Computed values

YSi3N5 [#19] | r2SCAN shifted to the HSE06 gap | photon energy hν at the 1 per micron onset of direct absorption 5.20 eV | calculated optical absorption onset relative to Eg 0.06 eV | photon energy hν at the 10 per micron onset of direct absorption 5.52 eV | direct optical absorption coefficient α at λ = 589 nm 0.00 per μm | photovoltaic efficiency limit of a 0.5 μm film from direct optical transitions 0.0 %
Na2Mn2USe6 [#12] | r2SCAN+rVV10 | calculated energy gap for the semiconducting spin direction 2.08 eV
La2MnNi3P4 [#115] | r2SCAN meta-GGA | La 5d projected DOS at the Fermi level (states/eV per La atom) 0.20 | La 4f projected DOS at the Fermi level (states/eV per La atom) 0.064 | Mn 3d projected DOS at the Fermi level (states/eV per Mn atom) 0.44 | Ni 3d projected DOS at the Fermi level (states/eV per Ni atom) 0.44 | P 3p projected DOS at the Fermi level (states/eV per P atom) 0.20
Zr5TiN6 [#12] | r2SCAN meta-GGA | Zr 4d projected DOS at the Fermi level (states/eV per Zr atom) 0.47 | Ti 3d projected DOS at the Fermi level (states/eV per Ti atom) 1.16 | N 2p projected DOS at the Fermi level (states/eV per N atom) 0.11